Simulation summary

compound & theory & theoretical band gap Eg [eV] & measured \\
\hline
C49 ZrSi2 & PBEsol & 0.00 & band gap = 0 eV (metallic, no gap) \\